First-principles data

Formula  Space group  System  Functional  Remark  Result
ScNb  P-6m2  (11-20) face, film thickness 9.2 Å  PBEsol+SOC  -  DOS near E$_F$ (about ±0.2 eV) 1.355 states/eV per atom
iron monoboride (FeB)  Cmcm  (0 0 1) face, film thickness 7.4 Å  PBEsol  -  DOS near E$_F$ (about ±0.2 eV) 0.790 states/eV per atom; spin polarisation in the vicinity of the Fermi level -59.20 %; largest local spin magnetic moment μ$_{spin}$ 1.629 μ_B
CoSBr  Pmmn  freestanding sheet, number of layers: 2  WC+SOC  doubtful: differences from other cells or methods may come from unequal k-meshes, smearings or other settings  DOS near E$_F$ (about ±0.2 eV) 0.313 states/eV per atom
TiReSi  P-62m  -  r2SCAN  -  DOS near E$_F$ (about ±0.2 eV) 0.223 states/eV per atom
iron monoantimonide (FeSb)  P6$_3$/mmc  (11-20) face, film thickness 4.0 Å  PBE  -  DOS near E$_F$ (about ±0.2 eV) 1.319 states/eV per atom; spin polarisation in the vicinity of the Fermi level -59.59 %; largest local spin magnetic moment μ$_{spin}$ 2.082 μ_B
NbIrSi  Pnma  (0 0 1) face, film thickness 3.6 Å  r2SCAN  -  DOS near E$_F$ (about ±0.2 eV) 0.863 states/eV per atom
NiSi  -  (001) film, about 9 Å thick, with Pt for the outermost Ni  optB88-vdW  -  DOS near E$_F$ (about ±0.2 eV) 0.326 states/eV per atom
beta-cobalt metal  -  (1 1 1) face, film thickness 4.0 Å  PW91  -  DOS near E$_F$ (about ±0.2 eV) 0.756 states/eV per atom; spin polarisation in the vicinity of the Fermi level -56.77 %; largest local spin magnetic moment μ$_{spin}$ 1.722 μ_B
AlB2-type niobium diboride  -  (11-20) face, film thickness 9.3 Å  LDA  doubtful  DOS near E$_F$ (about ±0.2 eV) 0.318 states/eV per atom
ordered PdGe$_{0.5}$Si$_{0.5}$  Pmn2$_1$  (1 0 0) face, film thickness 7.0 Å  WC  -  DOS near E$_F$ (about ±0.2 eV) 0.344 states/eV per atom
beta-zirconium monosilicide  Cmcm  (1 1 0) face, film thickness 14.0 Å  LDA  -  DOS near E$_F$ (about ±0.2 eV) 0.624 states/eV per atom
TiAl3  -  (100) film, about 10 Å thick, with Ag for the outermost Al  RPBE  -  DOS near E$_F$ (about ±0.2 eV) 0.736 states/eV per atom; spin polarisation in the vicinity of the Fermi level 12.94 %; largest local spin magnetic moment μ$_{spin}$ 0.893 μ_B
IrPdSi$_2$  Pmn2$_1$  (0 1 0) face, film thickness 10.8 Å  PBE  -  DOS near E$_F$ (about ±0.2 eV) 0.546 states/eV per atom
PtPdZn$_2$  Cmcm  (0 0 1) face, film thickness 8.1 Å  PBE  doubtful  DOS near E$_F$ (about ±0.2 eV) 0.390 states/eV per atom
L12 Fe$_3$Pd  -  (1 1 1) face, film thickness 8.6 Å  PBEsol  -  DOS near E$_F$ (about ±0.2 eV) 1.229 states/eV per atom; spin polarisation in the vicinity of the Fermi level -77.96 %; largest local spin magnetic moment μ$_{spin}$ 2.852 μ_B
VPBr  P6$_3$mc  freestanding sheet, number of layers: 2  r²SCAN+rVV10  -  DOS near E$_F$ (about ±0.2 eV) 0.525 states/eV per atom; spin polarisation in the vicinity of the Fermi level -37.91 %; largest local spin magnetic moment μ$_{spin}$ 0.719 μ_B
C40 niobium disilicide  P6$_2$22  (0001) face, film thickness 8.8 Å  PBEsol  -  DOS near E$_F$ (about ±0.2 eV) 0.778 states/eV per atom
alpha-ThSi2-type strontium disilicide  -  -  PBE+D4  -  DOS near E$_F$ (about ±0.2 eV) 0.309 states/eV per atom
fcc ruthenium metal  -  -  LDA  -  DOS near E$_F$ (about ±0.2 eV) 1.056 states/eV per atom; mean Fermi velocity ⟨v$_F$⟩ 6.943 10⁵ m/s
Ti$_3$CuAl$_2$  P2/m  -  PBE  -  DOS near E$_F$ (about ±0.2 eV) 1.018 states/eV per atom; spin polarisation in the vicinity of the Fermi level -8.42 %; largest local spin magnetic moment μ$_{spin}$ 0.299 μ_B
rocksalt tantalum monocarbide  -  (0 0 1) face, film thickness 9.0 Å  RPBE  -  DOS near E$_F$ (about ±0.2 eV) 0.304 states/eV per atom
CuAl2-type Ta$_2$Ni  -  -  PBE  -  DOS near E$_F$ (about ±0.2 eV) 1.000 states/eV per atom
Fe$_3$NiB$_2$  Fmm2  (1 1 0) face, film thickness 7.2 Å  PBE  -  DOS near E$_F$ (about ±0.2 eV) 0.665 states/eV per atom; spin polarisation in the vicinity of the Fermi level -32.44 %; largest local spin magnetic moment μ$_{spin}$ 2.649 μ_B
MnCuZn$_2$  P4/mmm  (1 1 0) face, film thickness 7.7 Å  PBE  -  DOS near E$_F$ (about ±0.2 eV) 0.624 states/eV per atom; spin polarisation in the vicinity of the Fermi level -34.39 %; largest local spin magnetic moment μ$_{spin}$ 3.473 μ_B